According to harmonic transition-state theory on r²SCAN+rVV10//rev-vdW-DF2, the reaction Ni(dmap)2* → Ni(CH3N(CH3)CH2C(CH3)O)(dmap)* + H* on Al/Ni-terminated NiAl(110) precovered with 11.0 H per nm² (1.64 nm² cell, dmap: 1-dimethylamino-2-propoxide) (remark: the same calculation in rev-vdW-DF2 missed its lab check on clean surfaces' barriers; the saddle has no imaginary mode on a rigid slab; any barrier to entering the layer is left out; may be too fast, as any rise to the separated fragments isn't counted) has a log10 of the reaction probability per collision from the gas (300 °C, if the layer doesn't block it) of -1.7.
According to DD-PBE0 on HSE06 geometries, Y on Al's site next to a vacancy of N in wurtzite AlN (space group P63mc) (charge -1, spin 1, about Cs symmetry, nucleus: Y with 4 N at 2.20 to 2.89 Å, part of the defect and with the most spin) (remark: the ground state is unsure) has a net spin on the atom (in its Voronoi cell) of 0.489 electrons.
According to r²SCAN+rVV10//rev-vdW-DF2, the reaction Ir(C2H4)2(acac)* → Ir(C2H4)2* + acac* on Ir(211) precovered with 1.6 acac per nm² (1.82 nm² cell, acac: acetylacetonate) (remark: the same calculation in rev-vdW-DF2 missed its lab check on clean surfaces' barriers; the layer has a lower arrangement that the search missed; the layer rearranges into a higher form than its reference, and a lower one may exist; the search may have missed a lower arrangement of the layer; DFT didn't follow the whole path) has an activation barrier from the adsorbed reactant of 0.12 eV, an energy of the transition state relative to the gas-phase reactant of -2.62 eV and an energy of the transition state less that on the clean surface, both relative to the gas of 1.13 eV.
At the ωB97X-D3(BJ) level, the transition state for the gas-phase ligand-exchange reaction TiHF3 + SiH4 → TiH2F2 + SiH3F (on the S = 0 spin surface) shows a magnitude of the imaginary frequency of 311 cm-1, a Ti-Si distance (additional bond between the two reactants) of 2.91 Å, a Ti-Si Mayer bond order (additional bond between the two reactants) of 0.25 and a total Hirshfeld charge on the first reactant's atoms of -0.05 e.
According to HSE06 on r²SCAN geometries, a Zn atom (bonded to 4 O; 3.02 Å from the defect) at interstitial H (charge -1; as H on metal; nearest metals Ga at 1.5 Å, Ga at 2.6 Å, Zn at 2.9 Å, Zn at 3.0 Å and Ga at 3.1 Å) in amorphous oxide of Ga and Zn in the atomic ratio 1:2 (remark: such values missed their lab check; a learned potential made the glass; usually not the lowest form at this charge; includes a lasting rearrangement of the glass) has a quadrupole coupling C_Q of ⁶⁷Zn of 15.2 MHz.
At the HSE06-D3(BJ)//r²SCAN+rVV10 level, the reaction H* + Br* → HBr(g) (recombinative desorption) at neighbouring atoms of two dimers in one row (Ge-H and Sn-Br) on otherwise H-covered Ge(001)-2×1 (2.56 nm² cell) (remark: not checked against measurements) shows a reaction energy (to the separated products) of 2.39 eV, a reaction energy (to the adsorbed products, before desorption) of 2.16 eV and a desorption energy of the gaseous product of 0.23 eV.
According to PBEsol, the band of the rock of CH2 bonded to C and N (mixed with the rock of CH3 bonded to C; one mode per cell) at the reacting site after the step N-H* + Hf(NEtMe)4 → N-Hf(NEtMe)3* + HNEtMe on Si(100)-(2×1):H,NH2 (one of each per dimer, NH2 at the same end of every dimer in a row) (1.2 nm² supercell) (remark: not checked against measurements; the product may have lower forms) has an infrared intensity (per cell, field normal to the surface) of 0.0 km/mol.
At the HSE06 on r²SCAN geometries level, an O atom (bonded to 4 In at 2.07 to 2.39 Å) in amorphous oxide of In and Ga in the atomic ratio 2:1 (defect-free, melt-quenched sample 8) (remark: such values missed their lab check; a learned potential made the glass) shows a quadrupole coupling C_Q of ¹⁷O of 1.07 MHz.
At the rev-vdW-DF2 level, the reaction Mo(PhMe)2* + O* → Mo(cyclo[C(CH2)CHCHCHCHCH])(PhMe)* + OH* on Mo(110) precovered with 9.1 O per nm² (1.75 nm² surface supercell) (remark: the barrier may be too high, as the path starts above the reactants' lowest state) shows a C-H distance in the transition state (breaking bond) of 1.35 Å, a H-O distance in the transition state (forming bond) of 1.26 Å, a magnitude of the transition state's imaginary frequency (rigid slab) of 1198 cm-1, a net Bader charge on the adsorbate in the transition state of -1.24 e and a zero-point correction to the forward barrier of -0.23 eV.
At the r²SCAN+rVV10 level, an Al atom (bonded to O and 2 C, and to O of the surface) of intact adsorbed AlMe2(OiPr) on bare monoclinic HfO2(-111) (coverage 0.76 per nm²) shows a bond length Al-O of 1.85 Å, a shortest bond length Al-C of 1.95 Å, a longest bond length Al-C of 2.02 Å, a bond length Al-O (to the surface) of 1.77 Å and a height above the adsorbate-free surface's top heavy atom of 1.4 Å.
At the HSE06 ΔSCF on r²SCAN+rVV10 geometries level, a C atom (bonded to H, O and 2 C) of intact adsorbed iPrOH on bare anatase-phase TiO2 (101) substrate (adsorbed at a surface density of 0.86 × 10¹⁴ per cm²) (remark: not checked against measurements) shows a core-level C 1s binding-energy shift (relative to C bonded to H, O and 2 C in gaseous iPrOH) of -0.08 eV.
At the r2SCAN level, a Ga atom (neighbours O at 1.91, 1.94, 1.97, 1.97 and 1.99 Å; nearest metal Zn at 3.00 Å) in amorphous indium gallium zinc oxide with an atomic ratio of In:Ga:Zn = 4:1:1 (defect-free, melt-quenched sample 5) (remark: not checked against measurements; a learned potential made the glass) shows an initial-state Ga 1s binding-energy shift (relative to its element's mean in the defect-free film) of 0.20 eV.